Computed values

decomposition of surface-bound CH$_3$CH$_2$I to surface-bound C$_2$H$_5$ and I on Ru(0001) with 5.9 coadsorbed Cl atoms per nm², 1.02 nm² of surface per periodic cell
functional: harmonic transition-state theory on r2SCAN+rVV10//rev-vdW-DF2
remark: the same calculation in rev-vdW-DF2 missed its lab check on clean surfaces' barriers; any barrier to entering the layer is left out
base-10 logarithm of the reaction probability per incident gas molecule at 300 °C, if not blocked by the layer: -2.0

Mo((CH$_3$)$_3$CN)2(N(CH$_3$)$_2$)2* → Mo((CH$_3$)$_3$CN)2(CH$_3$NCH$_2$)(N(CH$_3$)$_2$)* + H* step on Mo(321) with a preadsorbed NH layer of 9.0 nm⁻², 1.67 nm² of surface per periodic cell
functional: harmonic transition-state theory on optB88-vdW//rev-vdW-DF2
remark: the same calculation in rev-vdW-DF2 missed its lab check on clean surfaces' barriers; the layer rearranges into a higher form than its reference, and a lower one may exist; the search may have missed a lower arrangement of the layer; any barrier to entering the layer is left out; may be too fast, as any rise to the separated fragments isn't counted
base-10 logarithm of the reaction probability per incident gas molecule at 300 °C, if not blocked by the layer: 0.0